Computed values

Crystal, Space group, Method, Density of states within about 0.2 eV of the Fermi level [states/eV per atom], Mean Fermi velocity [10⁵ m/s]
LaZn, Pm3̄m, PBE, 1.070, 3.928